Simulation summary

Task: estimate the r2SCAN result for SnSrS₂ (100) (P2₁/m) (12.6-Å-thick slab).
Answer: surface formation energy 0.40 J/m²

Q: What does LDA give for the (100) surface of Pb2SnS3 (Imm2) (8.3 Å film) (remark: doubtful: it includes the strain energy of another functional's geometry)?
A: The surface formation energy is 0.52 J/m².

Q: What does r²SCAN+D3(BJ) give for the point defect Zr_Bi (site 1 of 3) in Bi₃Sc₂SbTe₉ (Cm) (Zr doping level: 11.1%)?
A: The lattice parameter a is 20.88 Å, the lattice parameter b is 4.261 Å, the c is 14.35 Å, the mean dopant–neighbour distance over the 6 closest atoms is 2.972 Å and the change in cell volume per atom is -0.530 %.

Q: What does r2SCAN give for Mo₂Hf₂C₃ (001) (C2/m) (15.6-Å-thick slab)?
A: The surface formation energy is 2.38 J/m².

Q: What does LDA give for a neutral In vacancy (site 1 of 2) in ScIn2AlN4 (P2/m) (32-atom cell) (remark: doubtful: the moment doesn't fit the electron count, so bands are partly filled on this k-mesh)?
A: The calculated largest spacing between adjacent energy levels near the Fermi level is 1.436 eV and the calculated highest occupied to lowest unoccupied eigenvalue gap is 0.000 eV.

Task: estimate the M08-SO result for zincblende AlAs.
Answer: calculated largest spacing between adjacent energy levels near the Fermi level 4.164 eV and calculated highest occupied to lowest unoccupied eigenvalue gap 4.164 eV
As measured, it has a band gap of 2.15 eV (zincblende, 300 K, indirect, excitonic gap, photoluminescence).

Task: estimate the LDA result for the point defect W_Ti (13-fold site) in In₂FeTi₆ (P-62m) (1 out of 18).
Answer: electronic DOS in a window of about ±0.4 eV centered on the Fermi energy 1.223 states/eV per atom

Task: estimate the PBEsol result for Sn₂Ga₃NiY₃ (10-10) (P-62m) (18.7-Å-thick slab).
Answer: electronic DOS in a window of about ±0.2 eV centered on the Fermi energy 0.481 states/eV per atom

Q: What does r2SCAN give for Ti₁₀B₃C₃Si₄ (P2/m)?
A: The electronic DOS in a window of about ±0.4 eV centered on the Fermi energy is 0.306 states/eV per atom and the mixing enthalpy with respect to R-3m Ti₅C₃Si₂ and R-3m Ti₅B₃Si₂ is -11.55 meV atom⁻¹.

Q: What does rVV10 give for a neutral Hf vacancy (site 1 of 3) in Hf3TiS2Se6 (P3m1) (48-atom cell, from the pure elements) (remark: doubtful)?
A: The ΔEf is 6.40 eV.

Task: estimate the r2SCAN result for the (101) surface of Cs2TcBr4I2 (I4/mmm) (12.4 Å film).
Answer: electronic DOS in a window of about ±0.2 eV centered on the Fermi energy 1.542 states/eV per atom

Task: estimate the r2SCAN result for Mo₃Ta₃CN₅ (P2).
Answer: formation energy -0.84 eV per atom

Q: What does HSE06 give for the point defect Na_Cu in cuprite (Cu₂O) (1 out of 16)?
A: The ΔE_sub is -1.17 eV.

Task: estimate the WC result for Sc substituting for Ag in chalcopyrite AgAlS2 (I-42d) (1 in 8) (remark: doubtful: it includes the strain energy of another functional's geometry).
Answer: ΔE_sub -0.28 eV

Task: estimate the EAM (force field) result for Cu₅AgNi₂ (Pmm2).
Answer: arithmetic mean of the Voigt and Reuss shear moduli 42.15 GPa, VRH-averaged elastic modulus E 113.7 GPa, polycrystalline Poisson's ratio ν (Hill average) 0.348, polycrystalline longitudinal sound velocity 4.489 km s⁻¹, transverse wave speed cT in a polycrystalline solid 2.165 km s⁻¹ and θD from elastic constants 311.9 K

Q: What does PET-MAD-S 1.6 (machine-learned potential) give for the point defect Bi_V in NiV₃ (Pm-3n) (1 out of 24)?
A: The ΔE_sub is 1.60 eV.

Q: What does v2-sregTM give for Hf₃C₂O (100) (C2/m) (4.9-Å-thick slab)?
A: The work function Φ is 3.13 eV.

Task: estimate the PBEsol result for Ga₅Sb₃Se₃ (Pmm2).
Answer: arithmetic mean of the Voigt and Reuss shear moduli 18.57 GPa, VRH-averaged elastic modulus E 47.21 GPa, ω_max(Γ) of the simulation cell 269.3 cm⁻¹, polycrystalline Poisson's ratio ν (Hill average) 0.271, polycrystalline longitudinal sound velocity 3.375 km s⁻¹ and transverse wave speed cT in a polycrystalline solid 1.892 km s⁻¹

Task: estimate the HSE06 result for the point defect Co_Mo in 2H-MoS₂ (1 out of 8).
Answer: calculated highest occupied to lowest unoccupied eigenvalue gap 0.042 eV and largest atomic spin magnetic moment 1.848 μ_B

Task: estimate the r2SCAN result for Sc₂AsS (11-20) (R-3m) (3.7-Å-thick slab).
Answer: work function Φ 3.33 eV

Q: What does HSE06 give for a neutral Sb vacancy (site 2 of 3) in In4PSb3 (R3m) (32-atom cell)?
A: The electronic DOS in a window of about ±0.4 eV centered on the Fermi energy is 0.099 states/eV per atom.

Task: estimate the MACE-MPA-0 (machine-learned potential) result for Zr8Si (I4/mmm) (remark: doubtful: it relaxed to a cell whose proportions differ from the given one's by over 8%).
Answer: formation energy -0.13 eV per atom

Q: What does optB88-vdW give for the (100) surface of K2CdCl4 (C2/m) (17.2 Å film)?
A: The electron affinity (EA) is 2.68 eV.

Q: What does r2SCAN give for TaZr₂SiC₄ (11-20) (P3m1) (5.1-Å-thick slab)?
A: The work function Φ is 3.48 eV.

Task: estimate the HSE06+D3(BJ) result for Sb₄As₂S₃Se₆ (P-1).
Answer: calculated E_gap 0.54 eV

Q: What does AM05 give for a (110) film of RuCuZn2 (about 8 Å thick, with Ni for the outermost Cu)?
A: The calculated E_gap is 0.00 eV.

Task: estimate the r²SCAN+D3(BJ)+SOC result for the neutral point defect Sc_Rh (next to 8 Sc) in InRh₅Sc₄ (P4/mmm) (vs. pure elements, 40 atoms/cell) (remark: doubtful: it includes the strain energy of another functional's geometry).
Answer: ΔEf 2.96 eV

Task: estimate the SCAN+rVV10 result for InAl₅Zr₁₂N₆ (P-62m) (remark: doubtful: it includes the strain energy of another functional's geometry).
Answer: mixing enthalpy with respect to P63/mmc Zr₂InN and P63/mmc Zr₂AlN 1.565 meV atom⁻¹

Q: What does r2SCAN give for the point defect Ce_Zr in rocksalt ZrN (1 out of 16)?
A: The electronic DOS in a window of about ±0.4 eV centered on the Fermi energy is 0.361 states/eV per atom.

Q: What does rMS-RPBEl give for the (101) surface of RbSrCl2Br (P4/mbm) (9.4 Å film) (remark: doubtful: it includes the strain energy of another functional's geometry)?
A: The surface formation energy is 0.18 J/m².

Task: estimate the r2SCAN result for Cu₂LiSbSe₄ (I-42m).
Answer: lattice parameter a 5.785 Å and c 11.23 Å

Q: What does HSE06 give for the neutral point defect V_As (next to 1 B) in Al₃B₂As₅ (Cm) (30 atoms/cell)?
A: The calculated largest spacing between adjacent energy levels near the Fermi level is 0.268 eV, the calculated highest occupied to lowest unoccupied eigenvalue gap is 0.268 eV, the net spin magnetisation per cell is 1 μ_B and the largest atomic spin magnetic moment is 0.123 μ_B.